Ag₂MgSe₄Ti (space group I4̄) was studied in DFT (r2SCAN), where its elastic constant C13 equals 46.43 GPa, its elastic constant C33 equals 59.47 GPa, its elastic constant C44 equals 13.04 GPa, its Poisson's ratio (Hill average) equals 0.402, its longitudinal speed of sound in a polycrystal equals 3.708 km/s and its transverse speed of sound in a polycrystal equals 1.502 km/s.
Within DFT (PBEsol), MgOSc₂ (space group R3̄m) is found to have an elastic constant C13 of 37.62 GPa, an elastic constant C33 of 150.4 GPa, an elastic constant C44 of 30.08 GPa, a Poisson's ratio (Hill average) of 0.278, a longitudinal speed of sound in a polycrystal of 6.530 km/s and a transverse speed of sound in a polycrystal of 3.622 km/s.
Within DFT (r2SCAN), Lu2InGaC2O2 (space group P3m1) is found to have an elastic constant C13 of 91.13 GPa, an elastic constant C33 of 272.9 GPa, an elastic constant C44 of 65.23 GPa, a Poisson's ratio (Hill average) of 0.264, a longitudinal speed of sound in a polycrystal of 5.577 km/s and a transverse speed of sound in a polycrystal of 3.158 km/s.
HfRh (space group P4/mmm) (at the lattice parameters of TiRh) was studied in hybrid DFT (HSE06), where its elastic constant C13 equals 329.4 GPa, its elastic constant C33 equals 452.9 GPa, its elastic constant C44 equals 85.49 GPa, its Poisson's ratio (Hill average) equals 0.401, its longitudinal speed of sound in a polycrystal equals 5.342 km/s and its transverse speed of sound in a polycrystal equals 2.176 km/s.
ordered AlAs₀.₅Sb₀.₅ (space group R3m) was studied in DFT (PBEsol), where its elastic constant C13 equals 33.31 GPa, its elastic constant C33 equals 120.2 GPa, its elastic constant C44 equals 28.59 GPa, its Poisson's ratio (Hill average) equals 0.272, its Vickers hardness (empirical estimate) equals 4.935 GPa and its longitudinal speed of sound in a polycrystal equals 5.114 km/s.
Within rVV10, ReVS2Se2 (space group P-6m2) is found to have an elastic constant C13 of 25.68 GPa, an elastic constant C33 of 78.42 GPa, an elastic constant C44 of 18.98 GPa, a largest spin moment on one atom of 0.249 μB and a Poisson's ratio (Hill average) of 0.234.
Within DFT (PBEsol), B4P3As (space group P3m1) is found to have an elastic constant C13 of 28.00 GPa, an elastic constant C33 of 442.5 GPa, an elastic constant C44 of 125.1 GPa, a Poisson's ratio (Hill average) of 0.140, a Vickers hardness (empirical estimate) of 23.21 GPa and a longitudinal speed of sound in a polycrystal of 10.05 km/s.
Within DFT (LDA), MnCo7 (space group P-6m2) (remark: doubtful) is found to have an elastic constant C13 of 140.7 GPa, an elastic constant C33 of 517.6 GPa, an elastic constant C44 of 126.6 GPa, a largest spin moment on one atom of 1.616 μB, a magnetocrystalline anisotropy (positive for an easy axis) of -0.003 meV/atom and a magnetocrystalline anisotropy per volume (positive for an easy axis) of -0.054 MJ/m³.
Ga₅NiTaTi (space group P4/mmm) was studied in DFT (PBEsol), where its elastic constant C13 equals 78.73 GPa, its elastic constant C33 equals 224.6 GPa, its elastic constant C44 equals 58.84 GPa, its largest spin moment on one atom equals 0.382 μB, its Poisson's ratio (Hill average) equals 0.288 and its longitudinal speed of sound in a polycrystal equals 5.039 km/s.
Within DFT (LDA), CsPdRbSi₂ (space group P3m1) is found to have an elastic constant C13 of 3.55 GPa, an elastic constant C33 of 174.1 GPa, an elastic constant C44 of 1.28 GPa and a Poisson's ratio (Hill average) of 0.332.
IrKO₂ (space group P3̄m1) was studied in DFT (PBEsol), where its elastic constant C13 equals 37.71 GPa, its elastic constant C33 equals 240.1 GPa, its elastic constant C44 equals 21.59 GPa, its Poisson's ratio (Hill average) equals 0.314, its longitudinal speed of sound in a polycrystal equals 4.758 km/s and its transverse speed of sound in a polycrystal equals 2.479 km/s.
Within DFT (PBEsol), In₃LiP₂Te₂ (space group P4̄m2) is found to have an elastic constant C13 of 31.08 GPa, an elastic constant C33 of 54.10 GPa, an elastic constant C44 of 12.95 GPa, a Poisson's ratio (Hill average) of 0.332, a longitudinal speed of sound in a polycrystal of 3.585 km/s and a transverse speed of sound in a polycrystal of 1.798 km/s.
Within DFT (PBEsol), Co4Ga3Sn (space group R-3m) is found to have an elastic constant C13 of 132.8 GPa, an elastic constant C33 of 238.0 GPa, an elastic constant C44 of 68.84 GPa, a largest spin moment on one atom of 0.595 μB, a Poisson's ratio (Hill average) of 0.330 and a longitudinal speed of sound in a polycrystal of 5.361 km/s.
Within DFT (r2SCAN), ILu₃O₄ (space group P4/mmm) is found to have an elastic constant C13 of 18.64 GPa, an elastic constant C33 of 74.57 GPa, an elastic constant C44 of 13.94 GPa and a Poisson's ratio (Hill average) of 0.270.
In₂O₆W (space group I4̄2m) was studied in DFT (r2SCAN), where its elastic constant C13 equals 114.8 GPa, its elastic constant C33 equals 251.3 GPa, its elastic constant C44 equals 45.93 GPa, its Poisson's ratio (Hill average) equals 0.353, its longitudinal speed of sound in a polycrystal equals 5.530 km/s and its transverse speed of sound in a polycrystal equals 2.632 km/s.
Within DFT (PBEsol), ZrGa3 (space group I4/mmm) is found to have an elastic constant C13 of 52.15 GPa, an elastic constant C33 of 202.8 GPa, an elastic constant C44 of 82.79 GPa, a Poisson's ratio (Hill average) of 0.204, a longitudinal speed of sound in a polycrystal of 5.453 km/s and a transverse speed of sound in a polycrystal of 3.325 km/s.
Within DFT (PBEsol), Mn₂Pd₅Sb (space group I4/mmm) (remark: not the ground state) is found to have an elastic constant C13 of 144.9 GPa, an elastic constant C33 of 202.8 GPa, an elastic constant C44 of 72.22 GPa, a largest spin moment on one atom of 3.823 μB, a Poisson's ratio (Hill average) of 0.352 and a longitudinal speed of sound in a polycrystal of 4.742 km/s.
CsO₃RbSn₂ (space group R3̄m) was studied in DFT (PBEsol), where its elastic constant C13 equals 4.27 GPa, its elastic constant C33 equals 33.51 GPa, its elastic constant C44 equals 13.38 GPa, its Poisson's ratio (Hill average) equals 0.185, its longitudinal speed of sound in a polycrystal equals 3.239 km/s and its transverse speed of sound in a polycrystal equals 2.014 km/s.
In₆SSe₅ (space group P3m1) was studied in r2SCAN+D3(BJ), where its elastic constant C13 equals 12.37 GPa, its elastic constant C33 equals 31.02 GPa, its elastic constant C44 equals 9.65 GPa and its Poisson's ratio (Hill average) equals 0.264.
BeHg3S4 (space group I-42m) was studied in DFT (PBEsol), where its elastic constant C13 equals 58.70 GPa, its elastic constant C33 equals 85.30 GPa, its elastic constant C44 equals 31.06 GPa, its Poisson's ratio (Hill average) equals 0.348, its longitudinal speed of sound in a polycrystal equals 3.762 km/s and its transverse speed of sound in a polycrystal equals 1.815 km/s.
CuFPbSe (space group P4/nmm) was studied in DFT (PBEsol), where its elastic constant C13 equals 61.54 GPa, its elastic constant C33 equals 79.70 GPa, its elastic constant C44 equals 21.45 GPa, its Poisson's ratio (Hill average) equals 0.365, its longitudinal speed of sound in a polycrystal equals 3.452 km/s and its transverse speed of sound in a polycrystal equals 1.593 km/s.
Within WC, Au₃CsK₂Sb₂ (space group R3̄m) is found to have an elastic constant C13 of 15.74 GPa, an elastic constant C33 of 40.43 GPa, an elastic constant C44 of 14.71 GPa, a Poisson's ratio (Hill average) of 0.275, a longitudinal speed of sound in a polycrystal of 2.304 km/s and a transverse speed of sound in a polycrystal of 1.284 km/s.
Within DFT (PBEsol), NbMn4Mo5 (space group P4/mmm) is found to have an elastic constant C13 of 175.3 GPa, an elastic constant C33 of 370.2 GPa, an elastic constant C44 of 65.85 GPa, a largest spin moment on one atom of 1.175 μB, a Poisson's ratio (Hill average) of 0.366 and a longitudinal speed of sound in a polycrystal of 5.689 km/s.
Within DFT (r2SCAN), AsLaPd (space group P6̄m2) is found to have an elastic constant C13 of 49.26 GPa, an elastic constant C33 of 144.0 GPa, an elastic constant C44 of 34.67 GPa, a Poisson's ratio (Hill average) of 0.315, a longitudinal speed of sound in a polycrystal of 4.438 km/s and a transverse speed of sound in a polycrystal of 2.305 km/s.
Rn (space group P6₃/mmc) was studied in HSE06+D3, where its elastic constant C13 equals 0.80 GPa, its elastic constant C33 equals 3.60 GPa, its elastic constant C44 equals 0.81 GPa and its Poisson's ratio (Hill average) equals 0.260.
Within HSE12s, MgAg2HfSe4 (space group I-4) is found to have an elastic constant C13 of 41.12 GPa, an elastic constant C33 of 56.36 GPa, an elastic constant C44 of 15.01 GPa, a Poisson's ratio (Hill average) of 0.383, a longitudinal speed of sound in a polycrystal of 3.341 km/s and a transverse speed of sound in a polycrystal of 1.455 km/s.
Within vdW-DF-C09, Ag₂SiTe₄Zn (space group I4̄) is found to have an elastic constant C13 of 49.23 GPa, an elastic constant C33 of 62.40 GPa, an elastic constant C44 of 17.36 GPa, a Poisson's ratio (Hill average) of 0.387, a longitudinal speed of sound in a polycrystal of 3.537 km/s and a transverse speed of sound in a polycrystal of 1.518 km/s.
Within DFT (PBEsol), ordered Mg₀.₂₅Zn₀.₇₅S₀.₂₅Se₀.₇₅ (space group P3m1) is found to have an elastic constant C13 of 39.11 GPa, an elastic constant C33 of 117.8 GPa, an elastic constant C44 of 17.67 GPa, a Poisson's ratio (Hill average) of 0.333, a longitudinal speed of sound in a polycrystal of 4.543 km/s and a transverse speed of sound in a polycrystal of 2.271 km/s.
Mg₂PbTi (space group P4/mmm) (at the lattice parameters of Mg₂TiHg) was studied in DFT (PBEsol), where its elastic constant C13 equals 51.27 GPa, its elastic constant C33 equals 149.5 GPa, its elastic constant C44 equals 62.24 GPa, its Poisson's ratio (Hill average) equals 0.247, its longitudinal speed of sound in a polycrystal equals 4.914 km/s and its transverse speed of sound in a polycrystal equals 2.848 km/s.
Within DFT (PBEsol), AsBaK (space group P6̄2m) is found to have an elastic constant C13 of 15.45 GPa, an elastic constant C33 of 53.13 GPa, an elastic constant C44 of 15.25 GPa, a Poisson's ratio (Hill average) of 0.277, a longitudinal speed of sound in a polycrystal of 3.361 km/s and a transverse speed of sound in a polycrystal of 1.866 km/s.
NaRhS₂ (space group R3̄m) was studied in DFT (PBEsol), where its elastic constant C13 equals 44.24 GPa, its elastic constant C33 equals 78.98 GPa, its elastic constant C44 equals 28.92 GPa, its Poisson's ratio (Hill average) equals 0.286, its longitudinal speed of sound in a polycrystal equals 5.146 km/s and its transverse speed of sound in a polycrystal equals 2.819 km/s.
Within DFT (PBEsol), Mn5Fe2Co7 (space group P4/mmm) is found to have an elastic constant C13 of 164.3 GPa, an elastic constant C33 of 331.6 GPa, an elastic constant C44 of 142.2 GPa, a largest spin moment on one atom of 2.849 μB, a Poisson's ratio (Hill average) of 0.279 and a longitudinal speed of sound in a polycrystal of 6.602 km/s.